Simulation summary

Mg12PdCu6 (Im-3) / r2SCAN / Re(ε) at 633 nm -26 / imaginary dielectric function ε_2(633 nm) 15
HfZnAl (P6_3/mmc) / r2SCAN / Re(ε) at 633 nm 4.9 / imaginary dielectric function ε_2(633 nm) 19
Y2PtAu3Ga4 (P-4m2) / r2SCAN / Re(ε) at 633 nm -7.1 / imaginary dielectric function ε_2(633 nm) 16
Hg2InBr (Cmcm) / r2SCAN+rVV10 / Re(ε) at 633 nm 29 / imaginary dielectric function ε_2(633 nm) 12
CaAu6In (Pm-3) / r2SCAN / Re(ε) at 633 nm -9.0 / imaginary dielectric function ε_2(633 nm) 12
AgGa2Al (P3m1) / r2SCAN / Re(ε) at 633 nm -41 / imaginary dielectric function ε_2(633 nm) 22
LiPd6Be5 (Immm) / r2SCAN / Re(ε) at 633 nm -6.1 / imaginary dielectric function ε_2(633 nm) 15
IrPt4Zn5 (P4/mmm) / r2SCAN / Re(ε) at 633 nm -7.4 / imaginary dielectric function ε_2(633 nm) 14
Y3Rh2Au (P4/mmm) / r2SCAN / Re(ε) at 633 nm -5.8 / imaginary dielectric function ε_2(633 nm) 8.8
CrB-type NdPt / r2SCAN / Re(ε) at 633 nm 7.6 / imaginary dielectric function ε_2(633 nm) 13
NiPdAg (P4/nmm) / r2SCAN / Re(ε) at 633 nm -10 / imaginary dielectric function ε_2(633 nm) 16
NbAg2Zn3 (P4/mmm) / r2SCAN / Re(ε) at 633 nm -4.7 / imaginary dielectric function ε_2(633 nm) 16